First-principles data

the magnesium iron indium oxide MgFeInO$_{4}$ (Imma) was studied in r2SCAN+U, where its spacing between the uppermost valence band and the next one of like spin equals 0.09 eV.
the zirconium niobium ruthenium silicide ZrNbRu$_{2}$Si$_{2}$ (Pm) was studied in r2SCAN meta-GGA, where its nearest-neighbour bond length d(Ru–Si) equals 2.41 angstrom, its nearest-neighbour bond length d(Nb–Si) equals 2.66 angstrom and its nearest-neighbour bond length d(Zr–Si) equals 2.73 angstrom.
Within r2SCAN meta-GGA, intermetallic Ti$_{2}$Co$_{3}$Zn (P4/mmm) is found to have a volume per atom of 12.7 Å3/atom.
Within r2SCAN meta-GGA, intermetallic Sr$_{2}$Ni$_{5}$Sn$_{4}$ (C2/m) is found to have a ρ × λ (worst axis) of 40.7 ×10⁻¹⁶ Ω m².
C$_{6}$H$_{8}$NO$_{3}$P (P2$_{1}$) was studied in r2SCAN+rVV10 shifted to the HSE06 gap, where its direct optical absorption onset E$_{onset}$ at 1 μm⁻¹ equals 5.09 eV, its calculated blueshift of the absorption onset from the bandgap equals 0.01 eV, its direct optical absorption onset E$_{onset}$ at 10 μm⁻¹ equals 5.36 eV, its direct-transition absorption coefficient α(589 nm) equals 0.00 per μm and its limiting efficiency of a 0.5-micrometre-thick solar cell based on the direct absorption spectrum equals 0.0 %.
In3I2Cl (I4/mmm) was studied in HSE06 hybrid DFT, where its calculated band gap equals 1.37 eV.
ZrNiB4 (Cmmm) was studied in r2SCAN meta-GGA, where its V$_{zz}$ at the Zr nucleus equals -0.49 ×10²¹ V/m², its electric field gradient asymmetry η at the zirconium nucleus equals 0.63, its magnitude of the Zr quadrupole coupling constant equals 2.07 MHz, its highest ν$_{NQR}$(Zr) equals 0.583 MHz, its V$_{zz}$ at the Ni nucleus equals 3.33 ×10²¹ V/m² and its electric field gradient asymmetry η at the nickel nucleus equals 0.13.
TaAsO$_{4}$ (P$\bar{1}$) was studied in r2SCAN meta-GGA, where its G equals 44.9 GPa, its Young's modulus of elasticity equals 107 GPa, its transverse contraction ratio equals 0.19, its ρ equals 6.51 g/cc, its bulk modulus B equals 55.9 GPa and its elastic anisotropy (universal index) equals 0.60.
Within r2SCAN meta-GGA, MgNi4Zn (F-43m) is found to have a Ni-3d N(E$_{F}$) per eV per Ni atom of 1.09 and a Zn-3d N(E$_{F}$) per eV per Zn atom of 0.006.
Within r2SCAN meta-GGA, intermetallic MgAgAu$_{14}$ (P4/mmm) is found to have a reflectance at 450 nm of 42 %, a reflectance at 550 nm of 67 %, a reflectance at 633 nm of 90 % and a reflectance at 650 nm of 91 %.
Within r2SCAN+rVV10, the sodium lithium plutonium iodide Na$_{2}$LiPuI$_{6}$ (R3) is found to have a magnitude of the Pu spin magnetic moment with spin-orbit coupling of 4.75 μ_B and a total m$_{s}$ (with SOC) of 4.87 μB per formula unit.
MgZr4 (I4/m) was studied in r2SCAN meta-GGA, where its ε″ (interband, 0.5 eV) equals 81, its ε″ (interband, 0.75 eV) equals 66, its ε″ (interband, 1 eV) equals 56, its ε″ (interband, 1.25 eV) equals 39, its ε″ (interband, 1.5 eV) equals 31 and its ε″ (interband, 2 eV) equals 21.